DFT results

| formula | space group | observed | theory | net moment [μB per atom] |
|---|---|---|---|---|
| FeCo$_2$Ga | P4/mmm | FeCo2Ga (Fm-3m): saturation moment per atom 1.3 μB (low temperature compared to Tc, SQUID magnetometry) | DFT (PBEsol) | 1.22 |